Computed values

According to r2SCAN meta-GGA, CdGeSb2Te4I2 [P-3m1] has a shear modulus of 11 GPa and a Young's modulus of 26 GPa.
According to r2SCAN meta-GGA, CaNiPb3 [#221] has a shear modulus of 7 GPa and a Young's modulus of 21 GPa.
According to r2SCAN+U, Cu5O24Ta4Ti4Zn [#16] has a shear modulus of 113 GPa and a Young's modulus of 290 GPa.
According to r2SCAN meta-GGA, La2LiO6V [#5] has a shear modulus of 40 GPa and a Young's modulus of 106 GPa.